Task: estimate the r2SCAN+rVV10 shifted to the HSE06 gap result for Rb5AuI4 [I4/mmm].
Answer: direct absorption edge (α = 1 μm⁻¹) 3.52 eV, theoretical absorption onset energy minus bandgap 0.00 eV, direct absorption edge (α = 10 μm⁻¹) 4.27 eV, direct contribution to the absorption coefficient at 589 nm 0.00 per μm and theoretical maximum power conversion efficiency of a 0.5 μm thick solar cell from direct absorption 1.2 %

Task: estimate the r2SCAN shifted to the HSE06 gap result for Cs2LiPO4 [Cmc21].
Answer: direct absorption edge (α = 1 μm⁻¹) 7.09 eV, theoretical absorption onset energy minus bandgap 0.80 eV, direct absorption edge (α = 10 μm⁻¹) 7.32 eV, direct contribution to the absorption coefficient at 589 nm 0.00 per μm and theoretical maximum power conversion efficiency of a 0.5 μm thick solar cell from direct absorption 0.0 %

Task: estimate the r2SCAN shifted to the HSE06 gap result for monoclinic Li2PtO3 [C2/m].
Answer: direct absorption edge (α = 1 μm⁻¹) 4.01 eV, theoretical absorption onset energy minus bandgap 0.27 eV, direct absorption edge (α = 10 μm⁻¹) 4.18 eV, direct contribution to the absorption coefficient at 589 nm 0.00 per μm and theoretical maximum power conversion efficiency of a 0.5 μm thick solar cell from direct absorption 0.1 %

Q: What does r2SCAN+U shifted to the HSE06 gap give for orthorhombic MnP3O9 [P212121]?
A: The direct absorption edge (α = 1 μm⁻¹) is 3.65 eV, the theoretical absorption onset energy minus bandgap is 0.03 eV, the direct absorption edge (α = 10 μm⁻¹) is 4.41 eV, the direct contribution to the absorption coefficient at 589 nm is 0.00 per μm and the theoretical maximum power conversion efficiency of a 0.5 μm thick solar cell from direct absorption is 0.5 %.